h-boron nitride, N–vacancy defect pair (N_B–Va_B), at the measured lattice, charge 0, spin 1/2, about Cs symmetry, nucleus: B with 3 N at 1.40 to 1.46 Å, 2.84 Å from the atom with the most spin
functional: hybrid DFT (HSE06)
remark: in a test radical the isotropic part was over 25% off the all-electron value
boron-11 hyperfine tensor eigenvalue closest to zero: -3.88 MHz
boron-11 HFC principal value (second largest in magnitude): -10.2 MHz
boron-11 HFC principal value (largest in magnitude): -13.5 MHz
core contribution to A_iso(¹¹B): 1.43 MHz